Calculated properties

formula & system & theory & remark & energy relative to the lowest-energy form with site symmetry mm2 [eV] & mean nearest-neighbour distance of manganese [Å] & Mn off-center displacement [Å] & net magnetic moment per dopant [μ_B] \\
\hline
Mn-doped 2H-WS$_{2}$ (P63/mmc) with 4.17% of W sites substituted (7.7×10²⁰ cm⁻³) & bulk layered crystal, periodic array of neutral dopants, at the undoped r2SCAN+rVV10 lattice, a competing form, site symmetry -6m2 & r2SCAN+rVV10 & not checked against measurements & 0.09 & 2.326 & 0.00 & 1 \\